First-principles data

Calculations on Ta6W5Nb (Immm, no. 71) (biaxially strained by -1.5% in the (001) plane) with DFT (PBEsol) yield a density of electronic states g(E) within roughly 0.4 eV on either side of the Fermi level of 0.813 states/eV per atom and a mean biaxial stress (tension positive) of -5.263 GPa.

With MACE-MPA-0 (machine-learned potential), we obtain for Nb3WCo8Al4 (Pm-3m, no. 221) a bulk modulus of 217 GPa.

With vdW-DF2, we obtain for A15 Nb3Ir (+2.4% equibiaxial strain in (111), other strain components zero) a density of electronic states g(E) within roughly 0.2 eV on either side of the Fermi level of 0.754 states/eV per atom.

With HSE06+D3, we obtain for TiClI3 (P63mc, no. 186) (remark: doubtful: two programs disagree under rev-vdW-DF2) a mean atomic volume of 45 Å³/atom.

With rev-vdW-DF2, we obtain for CdGe2O2Cl2 (C2/m, no. 12) a formation energy of -1.2 eV/atom.

Calculations on Fr4ZnP2 (R-3m) with r2SCAN meta-GGA yield a hole effective mass (harmonic mean over directions) of 1.052 m0, a shear modulus (VRH average) of 6.32 GPa, a Young's modulus (Voigt–Reuss–Hill average) of 16.50 GPa, an elastic stiffness c11 of 23.75 GPa and an elastic stiffness c12 of 10.96 GPa.

With DFT-LDA, we obtain for CrRh3 (Pm-3m, no. 221) (+3.6% [111] uniaxial strain, lateral dimensions fixed) a density of electronic states g(E) within roughly 0.2 eV on either side of the Fermi level of 1.066 states/eV per atom, a mean Fermi velocity ⟨v_F⟩ of 4.465 10⁵ m/s, a spin polarization P close to the Fermi level of 35.38 % and a maximum atom-resolved spin moment of 1.977 μB.

With DFT (PBEsol), we obtain for nickeline (NiAs) (P63/mmc) (+1.5% biaxial strain in the (10-10) plane) a density of electronic states g(E) within roughly 0.2 eV on either side of the Fermi level of 0.563 states/eV per atom, a mean Fermi velocity ⟨v_F⟩ of 5.541 10⁵ m/s, an elastic strain energy of 3.290 meV atom⁻¹ and a mean biaxial stress (tension positive) of 2.563 GPa.

With PET-OMat-S (machine-learned potential), we obtain for NbVN2 (Fdd2) a mean atomic volume of 10 Å³/atom.

Calculations on Ti6Al3C2N (P6322, no. 182) (biaxially strained by +1.5% in the (0001) plane) with PET-OMat-S (machine-learned potential) yield an elastic strain energy of 5.958 meV atom⁻¹ and a mean biaxial stress (tension positive) of 4.535 GPa.

With HISS+SOC, we obtain for Al7AsSb6 (I-4m2) a theoretical bandgap of 1.6 eV.

Calculations on SrGeF (R-3m, no. 166) with PBEsol+D3(BJ) yield a hole effective mass (harmonic mean over directions) of 0.986 m0.

Calculations on KUF6 (R-3, no. 148) with SevenNet-0 (machine-learned potential) yield a softest optical mode frequency at q = 0 (negative if unstable) of 49.84 1/cm.

Calculations on CuLaOTe (P4/nmm) with DFT (PBEsol) yield a formation energy of -1.9 eV/atom.

Calculations on iodine trichloride (ICl3) (P-1, no. 2) with r2SCAN+D3(BJ) (remark: doubtful) yield an average electron effective mass of 0.61 m0.

Calculations on Sn5Si8C (R3m, no. 160) with SevenNet-0 (machine-learned potential) (remark: doubtful: it relaxed to a cell whose proportions differ from the given one's by over 8%) yield a softest optical mode frequency at q = 0 (negative if unstable) of 22.88 1/cm.

With DFT (PBEsol), we obtain for Co3GeSi (Cmcm, no. 63) (FM ordering) a net magnetization of 0.2 μB per atom.

With LAK, we obtain for In3Y4BN8 (P3m1, no. 156) (pressure: 5 GPa) a hole effective mass (harmonic mean over directions) of 4.871 m0.

With PET-MAD-S 1.6 (machine-learned potential), we obtain for BeCd6Se5Te2 (R3m) a bulk modulus of 47 GPa.

With r2SCAN meta-GGA, we obtain for Ti2Pd2GaSb (Ama2, no. 40) a mean atomic volume of 19 Å³/atom.

Calculations on Hf3RhCo2Al3 (P-62m, no. 189) with r2SCAN meta-GGA yield an elastic stiffness c33 of 177.9 GPa, an elastic stiffness c44 of 101.7 GPa, a Poisson's ratio (Voigt–Reuss–Hill average) of 0.338, a v_L (polycrystal) of 4.973 km/s, an isotropic aggregate V_S of 2.458 km/s and a Debye temperature Θ_D from the average sound velocity of 327.7 K.

With r2SCAN meta-GGA, we obtain for CeLaCd3Pb3 (P-4m2, no. 115) (+2.4% equibiaxial strain in (100), other strain components zero) an average distance from each atom to its closest neighbor of 3.387 angstrom, a smallest first-neighbour distance of lead of 3.372 angstrom and a longest Pb bond length in the first coordination shell of 3.516 angstrom.

Calculations on MgLi2GeS4 (I-42m, no. 121) (using the MgLi2SnS4 cell parameters) with DFT (PBEsol) yield an average distance from each atom to its closest neighbor of 2.333 angstrom and a ⟨d_NN⟩ (Ge site, 4-fold coordination) of 2.246 angstrom.

Calculations on TiNb2CrN4 (R3m) with PET-OMat-S (machine-learned potential) yield a bulk modulus of 280 GPa.